DFT results

r2SCAN+rVV10 gives EtSH adsorbed on diamond(111), with one H on each top C atom (undissociated, 1.14 molecules/nm²) a min. nonbonded d(H···H), adsorbate-surface of 2.32 Å.
rev-vdW-DF2 gives SiH2Cl adsorbed on the Co/Si-terminated (100) surface of CoSi at an acetylacetonate precoverage of 2.6 nm⁻² (1.56 nm² cell, acac: acetylacetonate) a nearest-neighbour Si_ads–Co_surf distance of 2.21 Å, a shortest bond from adsorbate Si to surface Si of 2.72 Å, a nearest-neighbour H_ads–Co_surf distance of 1.54 Å, a longest intra-adsorbate Si-H bond length of 1.75 Å and a length of the Si–Cl bond in the adsorbed state of 2.13 Å.
r2SCAN+rVV10 on rescaled r2SCAN geometries gives interstitial S in Mo2C [Pbcn] (S takes a site of C and pushes that atom out, under 1 bar of S2, if no compound forms) (remark: not checked against measurements; the lowest interstitial has a host atom off its site, which may take a high barrier to reach; in the undisturbed crystal it would dissolve less, bind to vacancies more strongly and perhaps move faster) a log10 of the sulfur solubility (atoms per host atom) at 100 °C of -35.6, a log10 of the sulfur solubility (atoms per host atom) at 400 °C of -22.0 and a log10 of the sulfur solubility (atoms per host atom) at 800 °C of -15.6.
LAK on r2SCAN geometries gives an In atom (bonded to 5 O; 2.73 Å from the defect) at interstitial H (charge -1; as a hydroxyl; nearest metals In at 2.5 Å, In at 2.6 Å, In at 2.6 Å, In at 2.7 Å and In at 3.0 Å) in amorphous In2O3 (remark: such values missed their lab check, which had only other elements; a learned potential made the glass; it may ionize in a larger cell; metals trap two of the electrons, and in HSE06 such forms are almost never as stable as charge +1; includes a lasting rearrangement of the glass) a C_Q(¹¹⁵In) of -205 MHz.